Calculated properties

monoclinic HfO2 (P21/c), interstitial H next to interstitial H, charge +1, spin 1/2, about C1 symmetry, nucleus: O with 4 Hf at 2.12 to 2.28 Å, 2.13 Å from the atom with the most spin; HSE06 (remark: this charge is never the stable one); principal component of A(¹⁷O) with the smallest absolute value 4.19 MHz; ¹⁷O principal hyperfine coupling constant (middle by magnitude) 5.94 MHz; largest-magnitude principal value of the ¹⁷O hyperfine tensor -15.7 MHz; core contribution to the ¹⁷O Fermi contact term 3.79 MHz
α-quartz silicon dioxide, P replacing Si (P_Si), with the pure elements as reservoirs; rev-vdW-DF2 with HSE06 band edges (remark: not checked against measurements); formation energy for EF in the middle of the band gap 2.89 eV; q minimizing the formation energy E_f(q) at EF = Eg/2 above the VBM 1 e
K adatom on free-standing O-doped 1H-MoS2 monolayer (one upper-face S replaced by O), where it lands from below; r2SCAN+rVV10 (remark: the spin state depends on the k-mesh); Hirshfeld magnetic moment of K 0.00 μ_B; M_tot 1 μ_B
the first intermediate in the aqueous cleavage of the Si-O bond of SiF3-OSi(CH3)3 (a cluster model of a silylated oxide or low-k film) by HF2⁻, 3 further explicit waters, etchant at 1 mol/L, associative path; at this point: adduct; B3LYP-D4/C-PCM; Si–O distance to the leaving group 1.645 Å
alpha-aluminium oxide, migration of the Y_Al–Va_Al pair, path: the lowest for long-range travel, charge -3; r2SCAN (remark: a rival form or path lies close; not checked against measurements); ΔVm (> 0 if the migration barrier rises under compression) 5.3 Å3; strain derivative of the migration barrier for biaxial strain in the (001) plane (tensile positive) -81 meV/%; (∂Em/∂ε)_min over orientations, uniaxial stress along [100], tension positive -273 meV/%; upper limit over orientations of the slope of hopping barrier versus tensile strain, uniaxial loading along [100] 117 meV/%
hexagonal SiC (4H, P6₃mc) with 1.0×10²¹ As atoms/cm³ occupying 2.08% of the C positions, periodic array of neutral dopants, site beside 4 Si (hexagonal), at the undoped r2SCAN lattice, site symmetry 3m, no spin-orbit coupling; LAK on r2SCAN geometries (remark: not checked against measurements; another form is close in energy, and other methods may prefer it); energy shift of the top of the valence band on doping, with the cores of the host atoms lined up 0.030 eV; spectral weight retained by the valence band edge 95 %; As-projected weight of the valence-band edge 4.4 %; ΔEC on doping (host-core aligned) -0.118 eV; retained spectral weight at the conduction band minimum (CBM) 99 %; projection of the CBM state onto As 1.9 %
amorphous MoO3 with 4.1 OH per nm² (a model of molybdenum's native oxide), methoxo(methyl)bis(methylcyclopentadienyl)hafnium adsorbed, 1.46 nm² cell; r2SCAN+rVV10 (remark: a lower, reacted state exists; an electron probably moves on adsorption; one patch of a glass that a learned potential made); dipole moment change per cell upon adsorption (positive end outward = positive) 0.84 e Å; ΔE_ZPE of adsorption 0.02 eV; harmonic entropy change of adsorption, ΔS_ads(250 °C, 1 bar) -216 J/(mol K)
dissociation of adsorbed AlBr2 into AlBr* and Br* on Al-terminated Al3Ta(110); optB88-vdW//rev-vdW-DF2 (remark: this method puts whole depositions too far uphill; the surface itself rearranges); reaction energy with each species adsorbed separately 0.42 eV
substitutional F on the O site at the (101)-oriented head-to-tail 90° domain wall of tetragonal PbTiO3, charge +1, defect at (0.5, 0, 0.5) of the non-polar parent's cell, one defect per 89 Å² of wall; r2SCAN on r2SCAN+rVV10 geometries (remark: not checked against measurements; the periodic cell distorts the wall's potential step; uncorrected for its images' field, which can attract the wall; a lower bound); overall barrier to wall passage through the defect, lower-barrier direction 0.124 eV; overall DW propagation barrier across the defect site (harder direction) 0.202 eV
wurtzite GaN with Zn on 6.25% of the cation sites and compensating vacancies on 2.08% of the N sites, stress-free, one quasi-random Ga45Zn3N47 cell, uniform polarization reversal through the layered hexagonal structure; r2SCAN+rVV10 (remark: this method missed its lab check; real films switch at far lower fields); intrinsic coercive field from max. dE/dP along the path, forward switching 41.6 MV/cm; intrinsic coercive field from the maximum slope of the switching path, backward 41.8 MV/cm
W(110) (bare) vs. AlN(0001) (top Al atoms: 75% NH2, 25% NH3), initial uptake of tetrakis(dimethylamido)hafnium after the inhibitor trimethoxy(propyl)silane (100 Pa; a full layer wherever it stays), precursor at 10 Pa; transition-state theory on rev-vdW-DF2//r2SCAN+rVV10 (no better than guessing on published processes) (remark: this method missed its lab check on sticking probabilities; first steps on ideal surfaces, not a film's selectivity; this approach missed its lab check on selectivity); decadic logarithm of the uptake rate ratio r(W(110))/r(AlN) at 150 °C -7.4
amorphous 1:3:2 indium-gallium-zinc oxide, O atom (bonded to 2 In and 1 Zn; 2.74 Å from the defect) at an O vacancy holding two H (charge 0; as two H on metals; the missing O was bonded to 2 Ga and 1 Zn; nearest metals Ga at 1.7 Å, Zn at 2.0 Å, Ga at 2.0 Å, Ga at 3.1 Å and In at 3.4 Å); r2SCAN (remark: not checked against measurements; a learned potential made the glass; with the core hole its sign may differ); O 1s BE shift (initial state only) vs. mean O BE of the defect-free film -0.98 eV; initial-state contribution to the O 1s binding energy shift, referenced to the same atom with no defect present -0.03 eV